Crystal & Symmetry & Case & Theory & Remark & Result \\
\hline
Ti7B10C2 & P-6m2 & - & r²SCAN & - & bulk modulus 258 GPa \\
V₅Re₅O₂₄ & No. 5 & - & HSE & - & maximum local magnetic moment 1.12 Bohr magnetons; magnetisation μ_0M 0.00 T; ferromagnetic stabilization energy relative to the lowest competing magnetic order -129 meV per magnetic atom \\
AlTiS₃ & No. 160 & - & r2SCAN+rVV10 & - & formation enthalpy -1.44 eV/atom \\
Cr8GaGe3C4 & Pmm2 & - & r²SCAN & - & bulk modulus 150 GPa \\
NiGaO3 & P-1 & - & r2SCAN+U & - & density ρ 5.75 g/cc; formation energy with respect to competing phases 75 meV/atom \\
ScFe₂Ir₄Zn(100) slab & No. 123 & - & r²SCAN & - & E_surf 2.24 J/m² \\
NiCrO₄ & No. 63 & - & r²SCAN & - & formation enthalpy -1.65 eV/atom \\
GeV2N4 & Fd-3m & - & GGA-PBEsol & - & shear modulus G 130 GPa; Young's modulus E 337 GPa \\
Y₆Co₃Ni(203̄) slab & No. 8 & - & r²SCAN & - & E_surf 0.91 J/m² \\
LaYMgO₄ & No. 11 & - & r²SCAN & - & density ρ 5.37 g/cc; formation energy with respect to competing phases 46 meV/atom; E_coh 6.52 eV/atom \\
LiBeBi(0001) slab & No. 186 & - & r2SCAN+rVV10 & - & E_surf 0.60 J/m² \\
Mn₃GeB & No. 221 & - & r²SCAN & - & shear modulus G 61 GPa; Young's modulus E 141 GPa \\
Mg₂ZrB₄O₁₀ & No. 7 & - & diffusion Monte Carlo on cohesion (with LDA's fixed nodes) & - & diffusion Monte Carlo cohesive energy 6.47 eV/atom \\
Mn₄NiSiB₂ & No. 140 & - & r²SCAN & - & atomic volume 10.3 Å^3/atom \\
Co2Al2Si & P-3m1 & (01-11) surface, no spin & r²SCAN & - & WF 4.58 eV \\
CaSnP₂ & No. 122 & - & HSE & - & theoretical energy gap 1.95 eV \\
YFe₁₀Ge₂ & No. 139 & - & r²SCAN & - & density ρ 7.30 g/cc; formation energy with respect to competing phases 50 meV/atom; E_coh 4.64 eV/atom; electronic density of states at the Fermi level N(E_F) 0.68 per eV per atom \\
BaCdInBi₂(101̄7) slab & No. 166 & - & r2SCAN+rVV10 & - & E_surf 0.38 J/m² \\
Sc₂GaN₃ & No. 156 & - & r²SCAN & the magnetic order is undecided & maximum local magnetic moment 0.24 Bohr magnetons; magnetisation μ_0M 0.01 T; absolute value of the spin polarization at E_F 45 %; ferromagnetic stabilization energy relative to the lowest competing magnetic order 1 meV per magnetic atom \\
CrMoO₃ & No. 148 & - & HSE & - & theoretical energy gap 2.55 eV \\
TaCo₆Ga & No. 225 & - & r²SCAN & - & density ρ 10.55 g/cc; formation energy with respect to competing phases 220 meV/atom; E_coh 4.86 eV/atom; electronic density of states at the Fermi level N(E_F) 0.64 per eV per atom \\
LiBa₂Al(BF₄)₂F₆ & No. 146 & - & r²SCAN & - & formation enthalpy -3.66 eV/atom \\
Y₆CrGe & No. 81 & - & r²SCAN & - & density ρ 4.73 g/cc; formation energy with respect to competing phases 100 meV/atom; E_coh 4.22 eV/atom; electronic density of states at the Fermi level N(E_F) 0.73 per eV per atom \\
Ag2CrCO2F6 & P-1 & (001) surface & r²SCAN & - & E_surf 0.08 J/m² \\
ZrMoGa3 & P-1 & - & r²SCAN & - & density ρ 7.86 g/cc; formation energy with respect to competing phases 82 meV/atom; E_coh 4.34 eV/atom; electronic density of states at the Fermi level N(E_F) 0.36 per eV per atom \\
LuCo(101) slab & No. 141 & - & r²SCAN & - & WF 2.94 eV \\
AgSc(TeO₃)₂ & No. 164 & - & r²SCAN & - & theoretical energy gap 3.03 eV \\
NiAl₂GeO₆ & No. 146 & - & HSE & the magnetic order is undecided & maximum local magnetic moment 1.70 Bohr magnetons; magnetisation μ_0M 0.26 T \\
NaAgCuAuS₂ & No. 57 & - & r²SCAN & - & atomic volume 19.7 Å^3/atom \\
MnCoAl(210) slab & No. 136 & - & r²SCAN & - & E_surf 2.06 J/m² \\
Ga₂GeSi₂Te₃ & No. 160 & - & optB86b-vdW & - & density ρ 4.86 g/cc; formation energy with respect to competing phases 49 meV/atom \\
Au₃IrOF₄ & No. 2 & - & r²SCAN & - & formation enthalpy -0.91 eV/atom \\